Compound & Space group & Case & Theory & Remark & Result \\
\hline
C2 Si1 Zr1 & P3m1, #156 & - & DFT (PBEsol) & doubtful & hole effective mass m_h* harmonically averaged over directions 0.357 m₀ \\
InI (indium(I) iodide) & Cmcm, #63 & at p = 3 GPa & DFT-LDA & - & hole effective mass m_h* harmonically averaged over directions 0.095 m₀ \\
wurtzite boron phosphide & - & +2.4% (11-20) biaxial strain & PBE+rVV10L & - & hole effective mass m_h* harmonically averaged over directions 0.361 m₀; E_strained − E_unstrained 17.78 meV atom⁻¹; avg. in-plane stress (+ = tension) 9.793 GPa \\
MgCN2 & R-3m & +2.4% biaxial strain in the (0001) plane & DFT (PBE) & doubtful & hole effective mass m_h* harmonically averaged over directions 1.287 m₀ \\